Computed values

GGA-PBEsol gives TaBiSr2O6 in R-3, rhombohedral (+2% biaxial strain parallel to (0001)) a lattice strain perpendicular to the (0001) planes of -1.578 %. rVV10 gives InGa3N3Sb in P3m1 (-2.4% biaxial strain in the (0001) plane) a lattice strain perpendicular to the (0001) planes of 0.619 %. rev-vdW-DF2 predicts that Sc2Ge2Te5 in P-3m1 (-2.4% biaxial strain in the (0001) plane) has a lattice strain perpendicular to the (0001) planes of 1.683 %. r²SCAN predicts that WTa2HfC4 in R3m, rhombohedral (-2% biaxial strain parallel to (0001)) has a lattice strain perpendicular to the (0001) planes of 1.375 %. GGA-PBE gives ordered Cd0.5Mg0.5S in R3m, rhombohedral (+1.5% biaxial strain parallel to (0001)) a lattice strain perpendicular to the (0001) planes of -1.181 %. GGA-PBE predicts that ordered W0.5Mo0.5N in P-6m2, hexagonal (+2% biaxial strain parallel to (0001)) has a lattice strain perpendicular to the (0001) planes of -1.330 %. GGA-PBEsol predicts that CoZnO2 in P3m1 (-2.4% biaxial strain in the (0001) plane) has a lattice strain perpendicular to the (0001) planes of 2.436 %. GGA-PBEsol gives Zn3TeO6 in R3 (-1.2% biaxial strain in the (0001) plane) a lattice strain perpendicular to the (0001) planes of 1.121 %. GGA-PBEsol gives wurtzite cadmium(II) selenide (+0.8% biaxial strain parallel to (0001)) a lattice strain perpendicular to the (0001) planes of -0.732 %. DFT-LDA predicts that ZnMg2O3 in P-3m1, trigonal (-1% biaxial strain parallel to (0001)) has a lattice strain perpendicular to the (0001) planes of 0.561 %. GGA-PBE predicts that AgYO2 in P63/mmc, hexagonal (+2.4% biaxial strain parallel to (0001)) has a lattice strain perpendicular to the (0001) planes of -1.391 %. GGA-PBEsol gives Al2BaB2O7 in R32, rhombohedral (+1.5% biaxial strain parallel to (0001)) a lattice strain perpendicular to the (0001) planes of -1.651 %. GGA-PBE gives SnFe3Si in R3m, rhombohedral (+1% biaxial strain parallel to (0001)) a lattice strain perpendicular to the (0001) planes of -0.529 %. r²SCAN gives Co6ZrGe3Si3 in P-6m2, hexagonal (+1.6% biaxial strain parallel to (0001)) a lattice strain perpendicular to the (0001) planes of -0.861 %. GGA-PBE predicts that Cu6PtCo in P-6m2, hexagonal (+0.75% biaxial strain parallel to (0001)) has a lattice strain perpendicular to the (0001) planes of -0.559 %. r²SCAN+D3(BJ) predicts that Sn2HfS6 in P-3m1 (-1% biaxial strain in the (0001) plane) has a lattice strain perpendicular to the (0001) planes of 0.583 %. GGA-PBE predicts that trigonal LN (-0.75% biaxial strain parallel to (0001)) has a lattice strain perpendicular to the (0001) planes of 0.427 %. DFT-LDA gives InAgAu3 in P3m1, trigonal (-2% biaxial strain parallel to (0001)) a lattice strain perpendicular to the (0001) planes of 2.773 %. GGA-PBEsol predicts that MoTiN2 in P-6, hexagonal (+1.5% biaxial strain parallel to (0001)) has a lattice strain perpendicular to the (0001) planes of -0.591 %. PBE+D3(BJ) predicts that AlBNP in P-6m2, hexagonal (-2.4% biaxial strain parallel to (0001)) has a lattice strain perpendicular to the (0001) planes of 0.535 %. GGA-PBEsol predicts that ZnCd5S6 in R3, rhombohedral (-1% biaxial strain parallel to (0001)) has a lattice strain perpendicular to the (0001) planes of 0.895 %. GGA-PBEsol predicts that ordered AlP0.25As0.75 in R3m, rhombohedral (-3% biaxial strain parallel to (0001)) has a lattice strain perpendicular to the (0001) planes of 1.738 %. rev-vdW-DF2 predicts that TaMoTe4 in P-6m2, hexagonal (-2% biaxial strain parallel to (0001)) has a lattice strain perpendicular to the (0001) planes of 1.238 %. r²SCAN gives Hf3Al3C5 in P63/mmc (+2% biaxial strain in the (0001) plane) a lattice strain perpendicular to the (0001) planes of -0.943 %.